r2SCAN predicts that orthorhombic Mg₃Pd (space group Pnma) has an ε2^inter(3 eV) of 3.6 and an ε2^inter(5 eV) of 2.6. r²SCAN+U predicts that triclinic CuU₃O₁₀ (space group P1̄) has a mean Bader effective charge QB of Cu of 1.34 e, a mean Bader effective charge QB of U of 3.04 e and a mean Bader effective charge QB of O of -1.05 e. HSE06 gives orthorhombic SrTeS₃ (space group P2₁2₁2₁) a calculated band gap of 2.08 eV. r2SCAN predicts that tetragonal V₂Ni₆Cu (space group P4₂/mnm) has a volume per atom of 10.9 Å3/atom. r2SCAN predicts that rhombohedral LaPd₆Al₁₂ (space group R3̄m) has a n(La 5d) per atom summed over filled states of 2.1, a La 5d-band center vs. EF (occupied states) of -2.62 eV, a n(La 4f) per atom summed over filled states of 0.2, a La 4f-band center vs. EF (occupied states) of -1.14 eV, a n(Pd 4d) per atom summed over filled states of 9.3 and a Pd 4d-band center vs. EF (occupied states) of -4.49 eV. r²SCAN+rVV10 gives Ca2InBiAs (space group P21/m) a bare plasma frequency ωpl of 4.13 eV, a Fermi-surface rms average of vF of 10.4 ×10⁵ m/s, a resistivity–mean free path product (ρλ) of 31.1 ×10⁻¹⁶ Ω m², a lowest free-carrier plasma energy of 0.62 eV, a maximum plasma frequency of 5.31 eV and a product of bulk resistivity and mean free path (ρ0λ) along the optimal axis of 19.0 ×10⁻¹⁶ Ω m². r2SCAN predicts that Mg2Pd3Zn6 (space group P-1) has a volume-specific absorption cross-section σ_abs/V of a small sphere in H₂O (400–700 nm) of 19 μm²/μm³ and a volume-specific absorption cross-section σ_abs/V of a small sphere in H₂O (700–1350 nm) of 3.5 μm²/μm³. r2SCAN predicts that TmH2 (space group Fm-3m) has a Tm 5d PDOS at EF (states/eV/Tm atom) of 0.53 and a H 1s PDOS at EF (states/eV/H atom) of 0.005. r²SCAN+rVV10 gives Tl2CaGeBr6 (space group R3) a closest Ge–Br contact distance of 2.77 angstrom, a closest Ca–Br contact distance of 2.84 angstrom and a closest Tl–Br contact distance of 3.28 angstrom. r2SCAN gives Y3Ga2Sn2 (space group Immm) a G-modulus of 46.7 GPa, a modulus of elasticity in tension of 115 GPa, a negative ratio of transverse to axial strain of 0.24, a calculated density of 6.15 g/cc, a bulk modulus of 72.0 GPa and a universal anisotropy index A^U of 0.48. r2SCAN predicts that hexagonal Hf₄C₂BiS (space group P6̄m2) has a volume per atom of 16.5 Å3/atom. r2SCAN gives Sc2Ti2GeSi (space group P4mm) a bulk resistivity times mean free path along the axis where the product is largest of 608 ×10⁻¹⁶ Ω m². r²SCAN+U gives tetragonal K₂BaFeO₄ (space group I4̄) a volume per atom of 18.1 Å3/atom. r²SCAN+rVV10 predicts that orthorhombic BaAg₂GeSe₄ (space group I222) has a stiffness matrix element C11 of 96.5 GPa, a stiffness matrix element C12 of 44.5 GPa, a stiffness matrix element C13 of 31.6 GPa, a stiffness matrix element C22 of 51.2 GPa, a stiffness matrix element C23 of 24.9 GPa and a stiffness matrix element C33 of 49.0 GPa. r2SCAN predicts that orthorhombic ScFeOs (space group Imma) has a CIELAB lightness of 80, a CIE a* of 0.00, a b* value of 2 and a C* (CIELAB color) of 2. r2SCAN gives trigonal Rb₃BaMg₂F₉ (space group P3̄m1) an electric field gradient Vzz at Ba of -20.8 ×10²¹ V/m², a η of the EFG at Ba of 0.00, a magnitude of CQ(Ba) of 119 MHz, a highest-frequency Ba NQR line of 59.3 MHz, an electric field gradient Vzz at Mg of 0.169 ×10²¹ V/m² and a η of the EFG at Mg of 0.00. r²SCAN+rVV10 predicts that monoclinic BaS₂F₁₀ (space group C2/c) has an electric field gradient Vzz at Ba of -14.4 ×10²¹ V/m², a η of the EFG at Ba of 0.72, a magnitude of CQ(Ba) of 82.2 MHz, a highest-frequency Ba NQR line of 44.5 MHz, an electric field gradient Vzz at S of -15.6 ×10²¹ V/m² and a η of the EFG at S of 0.13. r2SCAN gives monoclinic HfTi₃Bi (space group C2/m) a bulk resistivity times mean free path along the axis where the product is largest of 68.3 ×10⁻¹⁶ Ω m². r2SCAN predicts that tetragonal CaSc₄Pt₅ (space group P4/mmm) has a stiffness matrix element C11 of 169 GPa, a stiffness matrix element C12 of 104 GPa, a stiffness matrix element C13 of 93.3 GPa, a stiffness matrix element C33 of 200 GPa, a stiffness matrix element C44 of 45.0 GPa and a stiffness matrix element C66 of 55.5 GPa. r²SCAN+rVV10 predicts that C18H16CuNa2O16 (space group P-1) has a magnitude of CQ(Cu) of 30.9 MHz and a highest-frequency Cu NQR line of 15.5 MHz. r2SCAN predicts that tetragonal Y₄CoCu₃ (space group P4/mmm) has a closest Y–Co contact distance of 2.95 angstrom and a closest Y–Cu contact distance of 2.99 angstrom. r²SCAN shifted to the HSE06 gap predicts that triclinic Ag₉Si₂O₈(NO₃) (space group P1) has a calculated optical absorption onset relative to Eg of 0.61 eV, an optical absorption edge at 10 μm⁻¹ (direct transitions only) of 3.30 eV, a direct-transition absorption coefficient α(589 nm) of 0.91 per μm and an ideal solar cell efficiency for a 0.5 μm thick absorber with direct absorption only of 17.2 %. r2SCAN gives hexagonal Zr₅PtSb₃ (space group P6₃/mcm) a closest Zr–Pt contact distance of 2.76 angstrom, a distance between nearest zirconium atoms of 2.91 angstrom and a closest Zr–Sb contact distance of 2.99 angstrom. r²SCAN+rVV10 shifted to the HSE06 gap predicts that Rb2SrPb2S4 (space group C2/m) has a calculated optical absorption onset relative to Eg of 0.12 eV, an optical absorption edge at 10 μm⁻¹ (direct transitions only) of 3.02 eV, a direct-transition absorption coefficient α(589 nm) of 1.2 per μm and an ideal solar cell efficiency for a 0.5 μm thick absorber with direct absorption only of 19.8 %. r2SCAN predicts that monoclinic TiTa₃Nb (space group C2/m) has a calculated band gap of 0.00 eV. r2SCAN gives NaCdScF6 (space group P42nm) a volume per atom of 14.2 Å3/atom. r²SCAN+rVV10 predicts that monoclinic SrTeSe₂ (space group Pm) has an ε2^inter(3 eV) of 4.8 and an ε2^inter(5 eV) of 5.1. r2SCAN gives Sr11(CN2)2N6 (space group P42/mnm) a hole mass parallel to the c-axis of 1.1 m₀. r2SCAN gives monoclinic NaYP₂O₇ (sodium yttrium pyrophosphate) (space group P2₁) a bulk-to-shear modulus ratio of 1.42, a vl of 4.76 km s⁻¹, a transverse sound velocity of 2.87 km s⁻¹, an average sound velocity of 3.17 km s⁻¹, a characteristic Debye temperature Θ of 393 K and a theoretical minimum κL of 1.0 W/mK. r2SCAN gives tetragonal CeMg₁₂ (space group I4/mmm) a highest spin moment in any atom-centred sphere of 1.14 μ_B. r2SCAN predicts that monoclinic SrPt₃In₆ (space group P2₁/m) has a density of states at the Fermi energy of 0.42 per eV per atom. r²SCAN shifted to the HSE06 gap predicts that rhombohedral Gd₆NpO₁₂ (space group R3̄) has an optical absorption edge at 1 μm⁻¹ (direct transitions only) of 4.04 eV, a calculated optical absorption onset relative to Eg of 0.33 eV, an optical absorption edge at 10 μm⁻¹ (direct transitions only) of 4.58 eV, a direct-transition absorption coefficient α(589 nm) of 0.00 per μm and an ideal solar cell efficiency for a 0.5 μm thick absorber with direct absorption only of 0.1 %.